Calculated properties

Q: What does PBEsol on HSE06 geometries give for a Ru-on-Hf substitution ($\mathrm{Ru_{Hf}}$) in monoclinic HfO$_2$ (charge -3, spin 1/2, about C1 symmetry, nucleus: O with 3 Hf at 2.04 to 2.13 Å, 3.14 Å from the atom with the most spin) (remark: this charge is never the stable one; the sign means little, as η is near 1)?
A: The ¹⁷O quadrupole coupling constant is 0.67 MHz.

Task: estimate the r2SCAN on HSE06 geometries result for a pair made of a N-on-O substitution and an As-on-Si substitution ($\mathrm{N_{O}}$–$\mathrm{As_{Si}}$) in alpha-quartz SiO$_2$ (charge -1, spin 1/2, about C1 symmetry, nucleus: O with 1 Si at 1.60 Å and 1 As at 1.95 Å, 1.95 Å from the atom with the most spin) (remark: this charge is never the stable one; the sign means little, as η is near 1).
Answer: ¹⁷O quadrupole coupling constant -4.56 MHz